DFT results

Formula  Symmetry  System  Theory  Remark  Result
protactinium(V) oxybromide (PaOBr₃)  C2/m  -  r2SCAN+D3(BJ)  without LO-TO splitting  highest phonon wavenumber at q = 0 (without LO–TO splitting) 579 cm^-1
Li₂O₃W  C2/c  -  PBE  -  W-site bond length averaged over the 6 nearest neighbours 2.073 angstrom
FeMn₂Te₃  R3̄c  at 8 GPa  PBEsol  -  ρ_calc 9.265 g/cm^3; relative volume variation -13.67 %
Pb2TiSnO6  Amm2  +1.2% shear strain between [010] and [001]  SevenNet-0 (machine-learned potential)  -  total energy per atom referenced to zero strain 0.314 meV/atom; shear component of the stress tensor 0.595 GPa
Al₂I₂P₂Zn  P1  -  WC  -  CBM effective mass 0.38 m₀
Bi₃S₃SbTe₃  -  nanosheet, +1% biaxial strain in its plane  PBE  -  total energy per atom referenced to zero strain 1.474 meV/atom; mean normal membrane stress (tension positive) 0.792 N/m
BiGaNi₂  Pmc2₁  +1.2% uniaxial strain along [001]  LDA  -  density of states within about 0.2 eV of the Fermi energy 0.351 states/eV per atom; total energy per atom referenced to zero strain 0.342 meV/atom; σ_uniaxial (tensile > 0) 0.491 GPa
CdPtS₂  P4/mmm  -  MACE-MPA-0 (machine-learned potential)  -  incompressibility 110 GPa
ordered In₀.₅Al₀.₅Sb  R3m  -  PBEsol  -  longitudinal sound speed in the polycrystalline material 4.007 km s⁻¹; transverse wave speed c_T in a polycrystalline solid 2.210 km s⁻¹; Debye temperature from elastic constants 231.3 K
BiFeS₃  R3m  at 2 GPa  PBEsol  doubtful  magnetization M 0.51 Bohr magnetons per atom
Sr2ZrHfO6  Amm2  at 2 GPa  AM05  doubtful: the result may have an error that comes from the set-up or the analysis  CBM effective mass 0.59 m₀
Cu₂HgZr  Fm3̄m  -  PBEsol  -  formation energy -0.22 eV atom⁻¹
N₃NbTa₂  P6₃/mmc  -  PW91  -  calculated electronic band gap 0.00 eV
LiC  Immm  +2.4% biaxial strain in the (001) plane  HSE06@PBE  -  calculated smallest direct gap 4.739 eV
ordered Hf₀.₅Zr₀.₅O₂  Pc  at 4.5 GPa  HSEsol  -  calculated smallest direct gap 5.396 eV
tetragonal scheelite bismuth vanadium tetraoxide  I4₁/a  -  PBE  -  CBM effective mass 1.13 m₀